Simulation summary

compound & space group & method & total energy minus that of the C2/m configuration in which 50% of pairs are unlike [meV atom⁻¹] \\
\hline
ordered In0.625Al0.375N & P1, No. 1 & GGA-PBEsol & -244.9 \\